According to DFT (PBE), Sr3TiRu2O9 (space group Cmmm) (+0.75% uniaxial strain along [100]) has a cell parameter a of 5.627 Å, a b of 16.72 Å, a cell parameter along the c axis of 3.957 Å, a crystallographic density D<sub>x</sub> of 5.859 g/cm3, an average nearest-neighbor distance ⟨d<sub>NN</sub>⟩ of 2.130 Å and a distance from ruthenium to the closest atom in its first coordination shell of 1.979 Å.
According to DFT (PBE), PdAu2In3 (space group R3m) (+0.5% biaxial strain in the (0001) plane) has a cell parameter a of 4.629 Å, a cell parameter along the c axis of 22.45 Å, a crystallographic density D<sub>x</sub> of 10.10 g/cm3, an average nearest-neighbor distance ⟨d<sub>NN</sub>⟩ of 2.763 Å, a distance from indium to the closest atom in its first coordination shell of 2.721 Å and a largest In–ligand distance in the first coordination shell of 3.474 Å.
According to DFT (PBE), Hf3Zr3Al6C10 (space group P3m1) has a cell parameter a of 3.345 Å, a cell parameter along the c axis of 27.60 Å, a crystallographic density D<sub>x</sub> of 6.773 g/cm3, an average nearest-neighbor distance ⟨d<sub>NN</sub>⟩ of 2.146 Å, a distance from aluminum to the closest atom in its first coordination shell of 1.931 Å and a largest Al–ligand distance in the first coordination shell of 2.062 Å.
According to DFT (PBE), RhCu (space group Pmma) (-2.4% uniaxial strain along [010]) has a cell parameter a of 4.365 Å, a b of 2.621 Å, a cell parameter along the c axis of 4.616 Å, a crystallographic density D<sub>x</sub> of 10.47 g/cm3, an average nearest-neighbor distance ⟨d<sub>NN</sub>⟩ of 2.601 Å and a distance from copper to the closest atom in its first coordination shell of 2.592 Å.